Task: estimate the r2SCAN result for the (011) surface plane of Hf2Ni7 (C2/m, No. 12) (spin-unpolarized).
Answer: E_surf 2.6 J/m2

Task: estimate the r2SCAN result for Cu2LiRh (Cmmm, No. 65).
Answer: K_0 139 GPa

Task: estimate the r2SCAN result for Ge32NSe31 (Pm-3m, No. 221).
Answer: ΔH_f -0.1 eV/atom

Q: What does r2SCAN give for the (021) surface of Pb8ScIn15O40 (Cm)?
A: The E_surf is 0.8 J/m2.

Q: What does r2SCAN give for the (010) surface plane of ordered Ti3Sn0.75Si0.25O8 (C2, No. 5)?
A: The E_surf is 1.2 J/m2.

Task: estimate the HSE06 result for Y8Sc23VO48 (P2).
Answer: theoretical energy gap 3.7 eV

Task: estimate the r2SCAN+rVV10 result for I2Lu2S (P-3m1, No. 164).
Answer: K_0 35 GPa

Q: What does r2SCANh give for 3R-AgGaO2?
A: The net magnetization is 0.0 μB per atom.

Q: What does r2SCAN give for the (103) surface plane of ordered MgTe0.5S0.5 (I-42d, No. 122)?
A: The E_surf is 0.6 J/m2.

Q: What does PBEsol give for GeVZr (I4/mmm, No. 139)?
A: The ΔH_f is -0.7 eV/atom.

Task: estimate the r2SCAN result for GaHfNi (P-62m, No. 189).
Answer: elongation of the equilibrium crystal habit 1, Wulff shape flatness 1.1, ⟨γ⟩_Wulff 2.08 J/m2, E_form (5 nm NP) -0.427 eV/atom and sphericity of the equilibrium crystal shape 0.96

Q: What does r2SCAN give for Ag8Al2Ga (P2_1/m, No. 11)?
A: The volume per atom is 17 Å^3/atom.